## Al2In2PSb3 (R3m)
PBE results
density of states within about 0.2 eV of the Fermi level: 0.059 states/eV per atom

## PbSiAs2 (P3m1)
optB88-vdW results
density of states within about 0.2 eV of the Fermi level: 0.089 states/eV per atom

## WNbS2Se2 (P3m1), +3% biaxial strain in the (0001) plane
r²SCAN results
density of states within about 0.2 eV of the Fermi level: 0.482 states/eV per atom

## Ni2GeSi (P21/m), at 5 GPa
MS2 results
density of states within about 0.2 eV of the Fermi level: 0.266 states/eV per atom

## CuAsF4 (Cmmm), at 6 GPa
PBE results
remark: doubtful
density of states within about 0.2 eV of the Fermi level: 0.502 states/eV per atom

## PbSiGe2 (P3m1), on the lattice of SnSiGe2
rSCAN results
density of states within about 0.2 eV of the Fermi level: 0.083 states/eV per atom

## CrHfC2 (P4/mmm)
PBEsol results
remark: not the ground state
density of states within about 0.2 eV of the Fermi level: 0.570 states/eV per atom
mean Fermi velocity: 3.091 10⁵ m/s
spin polarisation near the Fermi level: 53.98 %
largest spin moment on one atom: 1.530 μB

## K2MoCl3Br3 (R3m), -2.25% uniaxial strain along [0001]
LDA results
density of states within about 0.2 eV of the Fermi level: 0.596 states/eV per atom
spin polarisation near the Fermi level: 99.99 %
largest spin moment on one atom: 1.628 μB

## Nb2CN (P4/mmm), +1.5% shear strain between [001] and [110]
PBE results
remark: doubtful: the differences between the cells may be largely numerical noise or rounding
density of states within about 0.2 eV of the Fermi level: 0.454 states/eV per atom

## GaGe2BiSe5 (P3m1)
LDA results
density of states within about 0.2 eV of the Fermi level: 0.298 states/eV per atom

## GeSi3C3Sn (P3m1), at 12 GPa
r²SCAN results
density of states within about 0.2 eV of the Fermi level: 0.144 states/eV per atom

## CdBe2Ge2 (P4/nmm)
LDA results
remark: doubtful
density of states within about 0.2 eV of the Fermi level: 0.173 states/eV per atom

## CdNiO2 (P3m1), on the lattice of CdZnO2
PBE results
density of states within about 0.2 eV of the Fermi level: 0.477 states/eV per atom
mean Fermi velocity: 1.779 10⁵ m/s
spin polarisation near the Fermi level: -94.25 %
largest spin moment on one atom: 1.583 μB

## CdMgSi (I-4m2)
PBEsol results
density of states within about 0.2 eV of the Fermi level: 0.473 states/eV per atom
mean Fermi velocity: 7.176 10⁵ m/s

## TiTaAl2 (P4/mmm)
PW91 results
density of states within about 0.2 eV of the Fermi level: 0.645 states/eV per atom

## BiFeSrPbO6 (F-43m), at 4 GPa
PBEsol results
density of states within about 0.2 eV of the Fermi level: 0.237 states/eV per atom
spin polarisation near the Fermi level: -82.25 %
largest spin moment on one atom: 2.207 μB

## Fe2LaGe2 (I4/mmm)
r²SCAN results
density of states within about 0.2 eV of the Fermi level: 0.686 states/eV per atom

## MoZrTi2C4 (C2/m), -0.5% biaxial strain in the (001) plane
PBE results
density of states within about 0.2 eV of the Fermi level: 0.344 states/eV per atom
energy relative to the unstrained cell: 1.082 meV/atom
mean in-plane stress, positive in tension: -2.960 GPa

## zinc silicon arsenide (P3m1)
PBEsol results
density of states within about 0.2 eV of the Fermi level: 0.234 states/eV per atom
mean Fermi velocity: 3.807 10⁵ m/s

## MnCrBa2O6 (P-3m1)
PW91 results
density of states within about 0.2 eV of the Fermi level: 0.479 states/eV per atom
spin polarisation near the Fermi level: 78.12 %
largest spin moment on one atom: 2.181 μB

## ZrWSiN (R3m), at 10 GPa
LDA results
density of states within about 0.2 eV of the Fermi level: 0.583 states/eV per atom
mean Fermi velocity: 3.761 10⁵ m/s

## Ga2B3N4As (R3m)
r²SCAN results
density of states within about 0.2 eV of the Fermi level: 0.127 states/eV per atom

## AlGaNAs (P3m1)
PBEsol results
density of states within about 0.2 eV of the Fermi level: 0.134 states/eV per atom
mean Fermi velocity: 4.151 10⁵ m/s

## W2CSi (P-6m2)
PBEsol results
density of states within about 0.2 eV of the Fermi level: 0.324 states/eV per atom
mean Fermi velocity: 4.887 10⁵ m/s
shear modulus (Hill average): 178.2 GPa
Young's modulus (Hill average): 446.4 GPa
elastic constant C11: 463.2 GPa
elastic constant C12: 189.3 GPa